DFT results

antipolar orthorhombic (Pbca) HfO2 with In on 6.25% of the cation sites and Ta on 6.25% of the cation sites, stress-free, one quasi-random Hf28In2Ta2O64 cell
functional: r2SCAN+rVV10
average QTAIM atomic charge of In: 2.04 e
average QTAIM atomic charge of Hf: 2.73 e
average QTAIM atomic charge of Ta: 3.05 e
average QTAIM atomic charge of O: -1.35 e

MoO2(C2H5)Br(a) → MoO2(C2H4)Br(a) + H(a) on the Mo(110) facet
functional: optB88-vdW//rev-vdW-DF2
remark: this method puts whole depositions too far uphill
reaction energy for separately adsorbed reactants and products: -0.51 eV

otherwise H-covered 4H-SiC(000-1) with bilayer steps, reaction NH3(g) → NH2* + H* (dissociative adsorption; NH2 goes to the Si atom and H to the C atom) at an atom of a step's edge and the lower terrace's nearest (bare Si and bare C), 2.62 nm² cell
functional: r2SCAN+rVV10
zero-point vibrational energy (ZPVE) correction to the adsorption energy of the reactant before it reacts: 0.02 eV
change in the product's energy relative to the separated reactants on including ZPE: 0.10 eV

vapor-phase elimination of atomic Br from ZrBr2 to give ZrBr
functional: PBE0-D3(BJ)//ωB97X-D3(BJ)
remark: not checked against measurements; a ground state's spin is unsure
bond strength (BDE, 0 K): 4.62 eV